Computed values

At the PBE+D3(BJ) level, MoSTe [P3m1] (+1.6% biaxial strain in the (0001) plane) shows a density of states within about 0.4 eV of the Fermi level of 0.111 states/eV per atom, an energy relative to the unstrained cell of 6.299 meV/atom and a mean in-plane stress, positive in tension of 3.175 GPa.
At the PBE level, CuRu₂P₂I₂ [F-43m, cubic] (under uniaxial strain of +1% in the [111] direction, other dimensions fixed) shows a density of states within about 0.4 eV of the Fermi level of 0.442 states/eV per atom and an energy relative to the unstrained cell of 0.561 meV/atom.